Calculated properties

zinc-blende gallium arsenide (F-43m), point defect Au<sub>Ga</sub>, charge-state-specific ground-state geometry; DFT (r2SCAN); isotropic principal value of the elastic dipole (positive if it expands the crystal) (charge -2, Fermi level at the valence band top) 2.8 eV